Simulation summary

With LAK on r2SCAN geometries, we obtain for a Ga atom (bonded to 4 O; 3.49 Å from the defect) at an O vacancy holding one H (charge +1; as H on metal; the missing O was bonded to 2 In, 1 Ga and 1 Zn; nearest metals Ga at 2.0 Å, In at 2.0 Å, In at 2.5 Å, Zn at 2.8 Å and Zn at 3.5 Å) in low-density amorphous InGaZnO₄ (4.75 g/cm³) (remark: such values missed their lab check; a learned potential made the glass) a ⁷¹Ga quadrupole coupling C_Q (eQV_zz/h) of -18.8 MHz.